Task: estimate the r2SCAN meta-GGA result for orthorhombic hafnium titanate [P21212].
Answer: ρ 7.15 g/cm3, E_hull (compound itself excluded from the hull) 44 meV per atom and crystal binding energy relative to isolated atoms 7.25 eV per atom
When HfTiO4 (Pbcn) is measured, the density is 7.21 g/cm³.

Task: estimate the r2SCAN meta-GGA result for tetragonal C3 Nb2 Zr2 [P4/mmm].
Answer: ρ 7.00 g/cm3, E_hull (compound itself excluded from the hull) 208 meV per atom, crystal binding energy relative to isolated atoms 7.34 eV per atom and density of states at the Fermi level 0.72 per eV per atom